DFT results

When the reaction Cl(surface) + HF(g) → F(surface) + HCl(g) on Ge(100)-(2×1), with one Cl on each dimer atom, after replacing 6.3 Cl per nm² by F (1.28 nm² cell) is calculated with rev-vdW-DF2//r²SCAN+rVV10 (remark: r2SCAN+rVV10 missed its lab check on metals), the mean reaction energy between zero coverage and this coverage is 0.37 eV and the average ΔE of reaction over the coverage range from 4.7 per nm² to the present coverage is 0.37 eV.
When the reaction HF(g) → HF(surface, split or whole) on rearranged form of bare monoclinic ZrO2(001), after adsorbing 8.4 HF per nm² (1.07 nm² cell) is calculated with (RPA+rSE)@PBEsol//r²SCAN+rVV10 (remark: not checked against measurements; a rebuilt layer, which a real surface needn't reach; rSE may overbind here), the mean reaction energy between zero coverage and this coverage is -1.92 eV.
When the reaction O(surface) + 2 HF(g) → 2 F(surface) + H2O(g) on F-substituted α-Al$_2$O$_3$(1-102) (initially bare, 4.1 O replaced per nm², 2 F per replaced O) (surface area of 1.22 nm² per cell) is calculated with rev-vdW-DF2//r²SCAN+rVV10 (remark: not checked against measurements; a rebuilt layer, which a real surface needn't reach), the mean reaction energy between zero coverage and this coverage is -2.07 eV and the average ΔE of reaction over the coverage range from 1.6 per nm² to the present coverage is -2.12 eV.
We ran rev-vdW-DF2//r²SCAN+rVV10 on the reaction H(surface) + HCl(g) → Cl(surface) + H2(g) on H-terminated 4H-SiC(000-1) (one H per top C) with 9.2 H per nm² replaced by Cl (surface area of 0.98 nm² per cell) (remark: r2SCAN+rVV10 missed its lab check on metals; a rebuilt layer, which a real surface needn't reach; on the hexagonally stacked one of this polytype's two terraces) and found that its mean reaction energy between zero coverage and this coverage is 0.79 eV and its average ΔE of reaction over the coverage range from 6.1 per nm² to the present coverage is 0.76 eV.
We ran r²SCAN+rVV10 on the reaction N(surface) + 3/2 Br2(g) → 3 Br(surface) + 1/2 N2(g) on reconstructed clean β-Si$_3$N$_4$(0001) surface after replacement of 4.0 N atoms per nm² with 3 Br each (surface area of 1.50 nm² per cell) (remark: not checked against measurements; a rebuilt layer, which a real surface needn't reach; its edge-sharing tetrahedra may be unusually reactive) and found that its mean reaction energy between zero coverage and this coverage is -3.81 eV.
We ran r²SCAN+rVV10 on the reaction 1/2 H2(g) → H(surface) on Nb(110) slab, initially bare, with H surface coverage of 13.0 atoms per square nanometre (surface area of 0.92 nm² per cell) (remark: this method missed its lab check) and found that its mean reaction energy between zero coverage and this coverage is -1.06 eV and its average ΔE of reaction over the coverage range from 9.8 per nm² to the present coverage is -1.01 eV.
When the reaction N(g) → N(surface) on Rh(111) slab, initially bare, with N surface coverage of 4.0 atoms per square nanometre (surface area of 0.75 nm² per cell) is calculated with RPBE//r²SCAN+rVV10 (remark: r2SCAN+rVV10 missed its lab check; its electronic state is in doubt; r2SCAN+rVV10's magnetism here may be an artefact), the mean reaction energy between zero coverage and this coverage is -5.00 eV.
We ran RPBE//r²SCAN+rVV10 on the reaction OH(surface) + HF(g) → F(surface) + H2O(g) on hydroxylated tetragonal SrTiO$_3$(001) (SrO termination, reconstructed) with Sr-Sr bridging OH and lattice OH, after replacing 3.3 OH per nm² with F (surface area of 1.21 nm² per cell) (remark: not checked against measurements) and found that its mean reaction energy between zero coverage and this coverage is -0.80 eV and its average ΔE of reaction over the coverage range from 1.7 per nm² to the present coverage is -0.79 eV.
We ran RPBE//r²SCAN+rVV10 on the reaction I(g) → I(surface) on silicon (100) surface, initially bare with p(2×2) buckled dimers, with 13.5 × 10¹⁴ I atoms/cm² adsorbed (surface area of 1.18 nm² per cell) (remark: r2SCAN+rVV10 missed its lab check on metals; a rebuilt layer, which a real surface needn't reach) and found that its mean reaction energy between zero coverage and this coverage is -1.48 eV.
We ran r²SCAN+rVV10 on the reaction HCl(g) → Cl(surface) + 1/2 H2(g) on Ta(110) slab, initially bare, with Cl surface coverage of 9.8 atoms per square nanometre (surface area of 0.92 nm² per cell) (remark: this method missed its lab check) and found that its mean reaction energy between zero coverage and this coverage is -2.44 eV.
When the reaction 1/2 Cl2(g) → Cl(surface) on initially bare Ir(100), after adsorbing 0.9 Cl per nm² (1.18 nm² cell) is calculated with rev-vdW-DF2//r²SCAN+rVV10 (remark: r2SCAN+rVV10 missed its lab check), the mean reaction energy between zero coverage and this coverage is -2.07 eV.
When the reaction 1/2 Cl2(g) → Cl(surface) on Cl adsorbed on clean GaAs(110), coverage 11.8 nm⁻² (surface area of 1.35 nm² per cell) is calculated with RPBE//r²SCAN+rVV10 (remark: r2SCAN+rVV10 missed its lab check on metals; a rebuilt layer, which a real surface needn't reach), the average ΔE of reaction over the coverage range from 8.9 per nm² to the present coverage is -0.87 eV.
We ran rev-vdW-DF2//r²SCAN+rVV10 on the reaction 1/2 F2(g) → F(surface) on C54-TiSi$_2$(001), restructured from the clean surface, after adsorbing 3.8 F per nm² (surface area of 1.57 nm² per cell) (remark: not checked against measurements; a rebuilt layer, which a real surface needn't reach) and found that its mean reaction energy between zero coverage and this coverage is -4.46 eV and its average ΔE of reaction over the coverage range from 0.6 per nm² to the present coverage is -4.47 eV.
We ran RPBE//r²SCAN+rVV10 on the reaction H(surface) + HCl(g) → Cl(surface) + H2(g) on diamond(111), with one H on each top C atom, after replacing 18.3 H per nm² by Cl (surface area of 0.88 nm² per cell) (remark: r2SCAN+rVV10 missed its lab check on metals; a rebuilt layer, which a real surface needn't reach) and found that its mean reaction energy between zero coverage and this coverage is 2.10 eV and its average ΔE of reaction over the coverage range from 13.7 per nm² to the present coverage is 0.90 eV.
We ran rev-vdW-DF2//r²SCAN+rVV10 on the reaction H(g) → H(surface) on initially bare NbN(100), after adsorbing 1.3 H per nm² (0.78 nm² cell) (remark: not checked against measurements) and found that its mean reaction energy between zero coverage and this coverage is -2.38 eV.
When the reaction NH3(g) → N(surface) + 3/2 H2(g) on Al(100) slab, initially bare, with N surface coverage of 0.8 atoms per square nanometre (surface area of 1.27 nm² per cell) is calculated with r²SCAN+rVV10 (remark: this method missed its lab check; a rebuilt layer, which a real surface needn't reach), the mean reaction energy between zero coverage and this coverage is -0.20 eV.